Within vdW-DF-cx, Co2InPbSn2 (space group #65) (remark: doubtful: it includes the strain energy of another functional's geometry) is found to have a ΔE_mix vs. P4/mbm CoInSn and P4/mbm CoSnPb of 1.189 meV per atom.